DFT results

* Sr5Ge4 [Pnma]: r2SCAN V/N 31.3 Å3/atom
* AlNiYb [P-62m, no. 189]: r2SCAN shear modulus 34.5 GPa, Young's modulus 91.6 GPa, lateral contraction ratio ν 0.33, density 8.18 g cm⁻³, K 88.1 GPa, universal anisotropy index (5G_V/G_R + K_V/K_R − 6) 1.1
* VPd8In2 [C2/m]: r2SCAN calculated E_g 0.00 eV
* Zn5AgZr4 [P4/mmm, no. 123]: r2SCAN CIELAB lightness L* 80, CIELAB a* (+ red, − green) -2, b* value 4, C* 4
* columbite-type NiV2O6 [Pbcn]: r2SCAN+U elastic tensor component C44 83.7 GPa, elastic tensor component C55 115 GPa, elastic tensor component C66 46.3 GPa
* RaLaCuO5B [P4bm, no. 100]: r2SCAN modulus of the Cu atomic spin moment with SO coupling 0.51 μ_B
* V4CrMn5 [P4/mmm]: r2SCAN interband contribution to ε_2 at 0.5 eV 40, interband contribution to ε_2 at 0.75 eV 19, interband contribution to ε_2 at 1 eV 13, interband contribution to ε_2 at 1.25 eV 16, interband contribution to ε_2 at 1.5 eV 23, interband contribution to ε_2 at 2 eV 17
* MnPt3Sb8 [R-3]: r2SCAN (remark: metallic, and in good metals electrons carry most of the heat) Pugh's ductility index (B/G) 1.75, speed of longitudinal sound waves 4.20 km/s, transverse acoustic velocity 2.39 km/s, Debye sound velocity v_D 2.66 km/s, θ_D 278 K, κ_L,min 0.62 W/(m·K)
* In3Au2IrY3 [P-62m, no. 189]: r2SCAN interband contribution to ε_2 at 0.5 eV 43, interband contribution to ε_2 at 0.75 eV 35, interband contribution to ε_2 at 1 eV 28, interband contribution to ε_2 at 1.25 eV 17, interband contribution to ε_2 at 1.5 eV 15, interband contribution to ε_2 at 2 eV 18
* ZnCaP [C2/m, no. 12]: r2SCAN+SOC spin splitting ΔE_VB 0.00 meV, α (VB spin splitting) 0.00 eV Å, SOC-induced conduction-band spin splitting 0.00 meV, SOC-induced spin-splitting parameter α (conduction band) 0.00 eV Å
* YMgSn [I4/mmm]: r2SCAN 450 nm reflectance 43 %, 550 nm reflectance 47 %, 633 nm reflectance 44 %, 650 nm reflectance 43 %
* NpLa3O8 [Cmcm, no. 63]: r2SCAN formation energy -3.42 eV atom⁻¹
* W2U11Li8Na2O44 [P-1, no. 2]: HSE06 calculated E_g 3.29 eV
* RbCeO5As [C2/c, no. 15]: r2SCAN formation energy -2.42 eV atom⁻¹
* Sr3Mn2TaO9 [P-3m1]: r2SCAN+U shifted to the HSE06 gap RI (long-wavelength limit) 2.51, clamped-ion dielectric permittivity ε(∞) 6.28, n at 589 nm 2.69, long-wavelength birefringence 0.632, 589 nm birefringence 1.105, photon energy at which the direct absorption coefficient reaches 1 μm⁻¹ 1.84 eV
* AgSi2BO6 [C2/c]: r2SCAN mean atoms-in-molecules (AIM) charge on Ag 0.71 e, mean atoms-in-molecules (AIM) charge on Si 3.35 e, mean atoms-in-molecules (AIM) charge on B 2.46 e, mean atoms-in-molecules (AIM) charge on O -1.65 e